Calculated properties

According to r²SCAN, Ni2La5B2N5 (I4/mmm) has a magnetic moment per atom of 0.00 Bohr magnetons per atom.